Calculated properties

| compound | symmetry | theory | result |
|---|---|---|---|
| C16H12F3NO3 | P-1, no. 2 | r2SCAN+rVV10 | mean C Bader volume 9.6 Å^3; mean H Bader volume 5.6 Å^3; mean O Bader volume 18.2 Å^3; mean N Bader volume 13.5 Å^3; mean F Bader volume 14.6 Å^3 |
| Sc5RhIn4 | P4/mmm | r²SCAN | mean Sc Bader volume 13.0 Å^3; mean Rh Bader volume 25.2 Å^3; mean In Bader volume 30.4 Å^3 |
| Sc8Ru2Zn | Imm2 | r²SCAN | mean Sc Bader volume 13.7 Å^3; mean Ru Bader volume 40.3 Å^3; mean Zn Bader volume 35.3 Å^3 |
| AuAgCl4 | C2/c, no. 15 | r2SCAN+rVV10 | mean Ag Bader volume 20.0 Å^3; mean Au Bader volume 19.1 Å^3; mean Cl Bader volume 26.2 Å^3 |
| ZrIn2Hg2Cl6 | C2/m, no. 12 | r2SCAN+rVV10 | mean Hg Bader volume 36.0 Å^3; mean In Bader volume 28.9 Å^3; mean Zr Bader volume 11.6 Å^3; mean Cl Bader volume 29.4 Å^3 |
| Ce2NiGa10 | I4/mmm | r²SCAN | mean Ce Bader volume 22.2 Å^3; mean Ni Bader volume 14.7 Å^3; mean Ga Bader volume 18.3 Å^3 |
| Prussian blue analogue CdPdC6N6 | - | r²SCAN | mean Cd Bader volume 14.8 Å^3; mean Pd Bader volume 12.4 Å^3; mean C Bader volume 11.3 Å^3; mean N Bader volume 21.3 Å^3 |
| RuSrO3 | P21/m, no. 11 | r²SCAN | mean Sr Bader volume 15.6 Å^3; mean Ru Bader volume 11.2 Å^3; mean O Bader volume 12.8 Å^3 |
| KS2O3 | Cc, no. 9 | r²SCAN | mean K Bader volume 20.4 Å^3; mean S Bader volume 16.0 Å^3; mean O Bader volume 18.2 Å^3 |
| Ba8Ru3N8 | C2/m | r²SCAN | mean Ba Bader volume 27.3 Å^3; mean Ru Bader volume 25.3 Å^3; mean N Bader volume 17.3 Å^3 |
| Mg3PN | R-3c | r²SCAN | mean Mg Bader volume 5.5 Å^3; mean P Bader volume 36.0 Å^3; mean N Bader volume 19.5 Å^3 |
| Sc6Zr2O | C2/m | r²SCAN | mean Sc Bader volume 16.9 Å^3; mean Zr Bader volume 36.3 Å^3; mean O Bader volume 12.5 Å^3 |
| Ga2CuPdSr | P4/nmm, no. 129 | r²SCAN | mean Sr Bader volume 18.3 Å^3; mean Pd Bader volume 21.5 Å^3; mean Cu Bader volume 18.7 Å^3; mean Ga Bader volume 18.6 Å^3 |
| ordered BaPdSb0.5As0.5 | P-6m2, no. 187 | r2SCAN+rVV10 | mean Ba Bader volume 27.3 Å^3; mean Pd Bader volume 25.6 Å^3; mean Sb Bader volume 32.9 Å^3; mean As Bader volume 28.3 Å^3 |
| C14H8Cl2N2O2 | P21/c, no. 14 | r2SCAN+rVV10 | mean C Bader volume 9.8 Å^3; mean H Bader volume 6.0 Å^3; mean O Bader volume 18.3 Å^3; mean N Bader volume 13.9 Å^3; mean Cl Bader volume 28.3 Å^3 |
| Fr2TlGaF6 | Fm-3m | r²SCAN | mean Fr Bader volume 37.4 Å^3; mean Tl Bader volume 26.8 Å^3; mean Ga Bader volume 6.5 Å^3; mean F Bader volume 14.9 Å^3 |